- rhombohedral YCr(BO3)2 (space group R-3): r2SCAN+U (remark: the magnetic order is undecided) largest atomic moment 2.48 μB, magnetisation 0.34 T, lead of parallel spins over the best other order 0.0 meV per magnetic atom
- hexagonal CrMnSi4 (space group P6_222): r2SCAN meta-GGA largest atomic moment 1.52 μB, magnetisation 0.00 T, lead of parallel spins over the best other order -30.1 meV per magnetic atom
- rhombohedral Bi4Cr3RhO12 (space group R3): r2SCAN+U largest atomic moment 2.41 μB, magnetisation 0.14 T, lead of parallel spins over the best other order -9 meV per magnetic atom
- CrFeB4 (space group Pmmn): r2SCAN meta-GGA largest atomic moment 0.60 μB, magnetisation 0.00 T, size of the spin polarisation at Fermi level 0.00 %, lead of parallel spins over the best other order -7 meV per magnetic atom